Computed values

Within r2SCAN+rVV10, La2GeBr2 (space group R-3m) (remark: doubtful) is found to have an orientationally averaged effective hole mass (harmonic average) of 0.888 m_e.

Within mBJ, Sr3Bi2O8 (space group R-3m) is found to have an average electron effective mass of 0.47 m_e.

Within PBEsol, InAlS3 (space group R3c) (+2% (0001) biaxial strain) is found to have a lowest optical phonon frequency at Γ (imaginary shown as negative) of 84.03 cm^-1, a mean electronic dielectric constant ε∞ of 8.471 and a long-wavelength refractive index n∞ averaged over polarisation directions of 2.910.

Within PBEsol, Ti3Ru (space group Fm-3m) (2.5 GPa) is found to have an atomic volume of 15 Å3/atom.

La4PdO8 (space group Cmmm) was studied in evGW0@r2SCAN, where its calculated minimum direct band gap equals 3.479 eV.

Within r2SCAN-L, ScTiIr2 (space group P4/mmm) (remark: doubtful: it includes the strain energy of another functional's geometry) is found to have a formation energy of -1.0 eV atom⁻¹.

K2NaNF6 (space group Fm-3m) was studied in r²SCAN, where its average electron effective mass equals 1.52 m_e.

W2ZrS5Te (space group P3m1) was studied in r2SCAN+D3(BJ)+SOC, where its DOS near EF (about ±0.2 eV) equals 0.226 states/eV per atom.

Within rev-vdW-DF2, ordered GaTe0.5Se0.5 (space group P3m1) is found to have a B0 of 27 GPa.

LaV2O6 (space group C2/m) (+1.5% (010) biaxial strain) was studied in PBEsol, where its atomic volume equals 15 Å3/atom.

Sc4ZrNi5 (space group P4/mmm) ([001], [100] shear strain component = +1.5%) was studied in MS-B86bl, where its DOS near EF (about ±0.2 eV) equals 0.773 states/eV per atom.

Within r²SCAN, RaSrCaFeSe6 (space group F-43m) is found to have an atomic volume of 28 Å3/atom.

Mn5InAl4 (space group P4/mmm) was studied in PBEsol+DMFT, where its highest long-lived on-site d-electron moment in the paramagnetic (PM) phase equals 2.686 μB and its maximum short-time (τ = 0) d-shell moment equals 3.050 μB.

Within MACE-MPA-0 (machine-learned potential), Mg7S5SeTe (space group R3m) is found to have a C44 of 41.36 GPa, a polycrystalline Poisson's ratio ν (Hill average) of 0.246, a polycrystalline longitudinal sound velocity of 6.034 km/s, a polycrystalline shear wave velocity of 3.503 km/s and a θD from elastic constants of 431.5 K.

Pt2B (space group P4/mmm) was studied in PBEsol+SOC, where its DOS near EF (about ±0.4 eV) equals 0.313 states/eV per atom.

Within Stillinger-Weber (force field), Hg7S2Te5 (space group R3m) (at 2 GPa) is found to have an atomic volume of 30 Å3/atom.

Within PBEsol, MnNi4Ge6 (space group I-42m) is found to have a B0 of 125 GPa.

SrCaPb4O10 (space group P1) was studied in r²SCAN, where its average electron effective mass equals 0.33 m_e.

Y4AlBi5 (space group I4/m) was studied in r²SCAN, where its calculated density equals 7.687 g/cm³, its mean NN distance equals 3.072 Å, its cell parameter a equals 9.915 Å, its lattice parameter c equals 6.273 Å and its Bi-site bond length averaged over the 6 nearest neighbours equals 3.138 Å.

CaLaZn (space group I4mm) was studied in MACE-MPA-0 (machine-learned potential), where its lowest optical phonon frequency at Γ (imaginary shown as negative) equals 89.15 cm^-1.

Within HSE03+SOC, C8H9IN2O3 (space group P-1) (remark: doubtful) is found to have an orientationally averaged effective hole mass (harmonic average) of 4.101 m_e.

MoAg2 (space group Immm) was studied in PBEsol, where its polycrystalline longitudinal sound velocity equals 4.506 km/s, its polycrystalline shear wave velocity equals 1.895 km/s and its θD from elastic constants equals 252.6 K.

Np2Pd2In (space group P4/mbm) was studied in r2SCAN+SOC (remark: not the ground state), where its DOS near EF (about ±0.2 eV) equals 1.053 states/eV per atom, its largest atomic spin magnetic moment equals 3.579 μB and its maximum magnitude of the site-projected orbital moment equals 1.490 μB.

Ba4Mg4AlGa3 (space group I4mm) (-0.75% [110] uniaxial strain) was studied in r²SCAN, where its calculated E_gap equals 0.0 eV.